Task: estimate the r2SCAN+rVV10 result for Sr2Pt3AuBi4 (space group P-4m2).
Answer: Sr 4d partial density of states at the Fermi level per eV per Sr atom 0.27, Pt 5d partial density of states at the Fermi level per eV per Pt atom 0.26, Au 5d partial density of states at the Fermi level per eV per Au atom 0.090, Bi 6s partial density of states at the Fermi level per eV per Bi atom 0.052 and Bi 6p partial density of states at the Fermi level per eV per Bi atom 0.40

Q: What does r2SCAN meta-GGA give for Mn₂NiSe₄ (space group C2/m, monoclinic)?
A: The Ni 3d partial density of states at the Fermi level per eV per Ni atom is 0.28, the Mn 3d partial density of states at the Fermi level per eV per Mn atom is 0.24 and the Se 4p partial density of states at the Fermi level per eV per Se atom is 0.34.

Q: What does r2SCAN meta-GGA give for Rh₅HfSc₂B₂ (space group P4/mbm, tetragonal)?
A: The Sc 3d partial density of states at the Fermi level per eV per Sc atom is 0.13, the Hf 5d partial density of states at the Fermi level per eV per Hf atom is 0.18, the Rh 4d partial density of states at the Fermi level per eV per Rh atom is 0.20 and the B 2p partial density of states at the Fermi level per eV per B atom is 0.10.

Q: What does r2SCAN meta-GGA give for Rh₅RuZr₆ (space group Cmmm, orthorhombic)?
A: The Zr 4d partial density of states at the Fermi level per eV per Zr atom is 0.79, the Ru 4d partial density of states at the Fermi level per eV per Ru atom is 0.52 and the Rh 4d partial density of states at the Fermi level per eV per Rh atom is 0.68.

Task: estimate the r2SCAN meta-GGA result for KAuIn3 (space group I4mm).
Answer: Au 5d partial density of states at the Fermi level per eV per Au atom 0.087, In 5s partial density of states at the Fermi level per eV per In atom 0.084 and In 5p partial density of states at the Fermi level per eV per In atom 0.56

Task: estimate the r2SCAN meta-GGA result for La3O4Te (space group P4/mmm).
Answer: La 5d partial density of states at the Fermi level per eV per La atom 0.012, La 4f partial density of states at the Fermi level per eV per La atom 0.032, O 2p partial density of states at the Fermi level per eV per O atom 0.39, Te 5s partial density of states at the Fermi level per eV per Te atom 0.006 and Te 5p partial density of states at the Fermi level per eV per Te atom 0.82

Q: What does r2SCAN meta-GGA give for Pd₂RhFe (space group P4mm, tetragonal)?
A: The Fe 3d partial density of states at the Fermi level per eV per Fe atom is 0.43, the Rh 4d partial density of states at the Fermi level per eV per Rh atom is 0.72 and the Pd 4d partial density of states at the Fermi level per eV per Pd atom is 0.43.

Task: estimate the r2SCAN meta-GGA result for MnMgSb (space group Pnma, orthorhombic).
Answer: Mn 3d partial density of states at the Fermi level per eV per Mn atom 0.92, Sb 5s partial density of states at the Fermi level per eV per Sb atom 0.009 and Sb 5p partial density of states at the Fermi level per eV per Sb atom 0.11